First-principles data

## MgCu2Sr2O2Se2 [I4/mmm, tetragonal]
DFT (r2SCAN) results
heat of formation: -1.90 eV/atom

## Mo3W4 [R-3m, rhombohedral]
SevenNet-0 (machine-learned potential) results
heat of formation: -0.03 eV/atom

## MoHfSi [P-62m, hexagonal]
PET-OMat-S (machine-learned potential) results
heat of formation: -0.65 eV/atom

## MgSnSe2 [Pmc2_1, orthorhombic]
OFR2 results
remark: doubtful: it includes the strain energy of another functional's geometry
heat of formation: -0.76 eV/atom

## KNa4Cl5 [Immm]
DFT (PBEsol) results
heat of formation: -1.86 eV/atom

## Cu2Fe3Pt3 [Cmmm, orthorhombic]
DFT (PBEsol) results
heat of formation: -0.09 eV/atom

## Mo2Hf2C3 [R-3m, rhombohedral]
RPA@r2SCAN results
heat of formation: -0.29 eV/atom

## NpP [Pm-3m, cubic]
PET-OMat-S (machine-learned potential) results
heat of formation: -0.72 eV/atom

## Al2WTi2 [C2/m, monoclinic]
rMS-RPBEl results
remark: doubtful: it includes the strain energy of another functional's geometry
heat of formation: -0.23 eV/atom

## CoFeY2Ge4 [P1, triclinic]
DFT (PBEsol) results
heat of formation: -0.65 eV/atom

## Hf2GeAs3 [P-4m2, tetragonal]
DFT (LDA) results
heat of formation: -0.80 eV/atom

## Cu3TeO3F3 [R3, rhombohedral]
SevenNet-0 (machine-learned potential) results
heat of formation: -1.07 eV/atom

## RuNaS3 [R-3, rhombohedral]
MACE-MPA-0 (machine-learned potential) results
heat of formation: -0.41 eV/atom

## AlRu5Ti4 [P4/mmm, tetragonal]
DFT (r2SCAN) results
heat of formation: -0.86 eV/atom

## ordered Ba0.5Sr0.5TlI3 [R3, rhombohedral]
DFT (r2SCAN) results
heat of formation: -1.63 eV/atom

## IrCa2O4 [I4/mmm, tetragonal]
r2SCAN+D3(BJ) results
heat of formation: -2.17 eV/atom